DFT results

crystal & case & functional & remark & result \\
\hline
α-cristobalite SiO$_2$(101) surface with 4.9 single silanol groups per nm² & band of the bend of OH bonded to Si (mixed with the Si-O stretch of OH bonded to Si; the higher in wavenumber of 2 such; one mode per cell) at the reacting site after the step O-HfI3* + H2S → O-HfI2(SH)* + HI (earlier: HfI4 binds at O-H and loses I as HI), 1.6 nm² cell & PBEsol & not checked against measurements; the product may have lower forms; rough, from few k-points & infrared intensity (per cell, summed over both in-plane directions) 53 km/mol \\
clean Mo(110) surface & band of the wag of NH2 bonded to two Mo (mixed with the twist of NH2 bonded to two Mo; the lower in wavenumber of 2 such; one mode per cell) at the reacting site after the step N2H4 → NH2* + NH2* (N2H4 dissociates at its N-N bond), 1.1 nm² cell & rev-vdW-DF2 & not checked against measurements; the product may have lower forms & infrared intensity (per cell, field normal to the surface) 0.0 km/mol \\
(NH$_2$ + H)/AlN(10$\bar{1}$0) at full coverage (one NH$_2$ atop each surface Al, one H atop each surface N) & band of the bend of NH bonded to three Al (the 4th highest in wavenumber of 4 such; 2 modes per cell) at the reacting site before the step N-H* + N-Hf(NH2)3* → (N)2Hf(NH2)2* + NH3 (earlier: HfCl4 binds at N-H and loses Cl as HCl, then NH3 replaces the grafted group's Cl with NH2, releasing HCl (three times)), 0.9 nm² cell & PBEsol & not checked against measurements; another conformer than in r2SCAN+rVV10 & infrared intensity (per cell, field normal to the surface) 1.3 km/mol \\
($\bar{1}$11) facet of monoclinic HfO$_2$ hydroxylated to 2.3 terminal and 2.3 bridging OH sites per nm² & band of the antisymmetric Hf-O stretch of O bonded to three Hf and Mo (mixed with the symmetric Mo-F stretch of F bonded to Hf and Mo; the 2nd highest in wavenumber of 3 such; one mode per cell) at the reacting site after the step O-MoF5* + H2O → O-MoF4(OH)* + HF (earlier: MoF6 binds at O-H and loses F as HF), 1.3 nm² cell & rev-vdW-DF2 & not checked against measurements; other bonds also changed, which the equation doesn't show; the product may have lower forms & infrared intensity (per cell, field normal to the surface) 1.9 km/mol \\
β-Si3N4(0001) with 6.0 NH2 and 6.0 NH per nm² & band of the skeletal bend at C bonded to three C and Hf (mixed with the skeletal bend at CH bonded to two C and Hf; the lower in wavenumber of 2 such; 4 modes per cell) at the reacting site after the step N-H* + Hf(MeCp)2Me(OMe) → N-Hf(MeCp)2(OMe)* + CH4, 1.5 nm² cell & rev-vdW-DF2 & not checked against measurements; the product may have lower forms; less sure, as it couples to atoms that were held & infrared intensity (per cell, field normal to the surface) 2.0 km/mol \\
amorphous InGaZnO4 with 6.9 OH per nm² & band of the Ga-O stretch of OH bonded to Ga and Hf (mixed with the Hf-O stretch of OH bonded to Ga and Hf; one mode per cell) at the reacting site after the step O-HfCl3* + H2O → O-HfCl2(OH)* + HCl (earlier: HfCl4 binds at O-H and loses Cl as HCl), 1.2 nm² cell & PBEsol & not checked against measurements; one small patch, and a learned potential made the glass; other bonds also changed, which the equation doesn't show; the product may have lower forms; less sure, as it couples to atoms that were held & infrared intensity (per cell, field normal to the surface) 0.1 km/mol \\
(OH + H)/GaAs(110) at full coverage (one OH atop each surface Ga, one H atop each surface As) & band of the Ga-O stretch of OH bonded to Ga (4 modes per cell) at the reacting site after the step O-H* + MoO2Cl2 → O-MoO2Cl* + HCl, 1.4 nm² cell & r²SCAN+rVV10 & not checked against measurements; the product may have lower forms & infrared intensity (per cell, field normal to the surface) 40 km/mol \\
MgO(100), clean surface & band of the skeletal bend at N bonded to two C and Mg (mixed with the Mg-N stretch of N bonded to two C and Mg; rock of CH3 bonded to N; one mode per cell) at the reacting site after the step SiMe3(NMe2) → SiMe3* + NMe2*, 1.4 nm² cell & r²SCAN+rVV10 & not checked against measurements; the product may have lower forms & infrared intensity (per cell, field normal to the surface) 7.0 km/mol \\
hydroxyl-covered (0001) face of alpha-Al$_2$O$_3$ with 15.3 bridged OH groups/nm² & band of the umbrella of CH3 bonded to N (2 modes per cell) at the reacting site before the step O-H* + O-SiMe2(NMe2)* → (O)2SiMe2* + HNMe2 (earlier: SiMe2(NMe2)2 binds at O-H and loses NMe2 as HNMe2), 1.4 nm² cell & PBEsol & not checked against measurements & infrared intensity (per cell, field normal to the surface) 0.3 km/mol \\
H-terminated Ge(110) (apart from the reaction site) & band of the umbrella of SiH3 bonded to Ge (one mode per cell) at the reacting site before the step SiH3* → SiH* + H2(g) (at two bonded surface atoms (Ge-SiH3 and Ge-H)), 1.4 nm² cell & r²SCAN+rVV10 & not checked against measurements & infrared intensity (per cell, field normal to the surface) 100 km/mol \\
clean Ru(0001) surface & band of the antisymmetric C-H stretch of CH3 bonded to N (the 2nd highest in wavenumber of 3 such; 7 modes per cell) at the reacting site after the step Ta(NMe2)5 → Ta(NMe2)4* + NMe2*, 1.0 nm² cell & rev-vdW-DF2 & not checked against measurements; the product may have lower forms & infrared intensity (per cell, field normal to the surface) 26 km/mol \\
Si(001)-2×1 without spectator adsorbates & band of the Si-H stretch of SiH bonded to two Si and Sn (one mode per cell) at the reacting site before the step H* + H* → H2(g) (at the two atoms of one dimer (Si-H and Sn-H)), 2.4 nm² cell & r²SCAN+rVV10 & not checked against measurements & infrared intensity (per cell, field normal to the surface) 9.9 km/mol \\
4H-SiC(0001), with one H on each top Si atom & band of the symmetric N-C stretch of CH3 bonded to N (mixed with the rock of CH3 bonded to N; 3 modes per cell) at the reacting site after the step Si-H* + Hf(NMe2)4 → Si-Hf(NMe2)3* + HNMe2, 1.0 nm² cell & rev-vdW-DF2 & not checked against measurements; the product may have lower forms & infrared intensity (per cell, field normal to the surface) 12 km/mol \\
clean W(110) surface & band of the rock of CH3 bonded to C (mixed with the twist of CH2 bonded to C and S; the higher in wavenumber of 2 such; one mode per cell) at the reacting site after the step EtSH → SEt* + H* (EtSH dissociates at a bond to H), 1.1 nm² cell & r²SCAN+rVV10 & not checked against measurements; the product may have lower forms & infrared intensity (per cell, field normal to the surface) 0.4 km/mol \\
H/diamond(111) (one H on each outermost C) & band of the antisymmetric N-C stretch of CH3 bonded to N (mixed with the rock of CH3 bonded to N; 3 modes per cell) at the reacting site after the step C-H* + Hf(NMe2)4 → C-Hf(NMe2)3* + HNMe2, 0.9 nm² cell & r²SCAN+rVV10 & not checked against measurements; the product may have lower forms & infrared intensity (per cell, field normal to the surface) 0.7 km/mol \\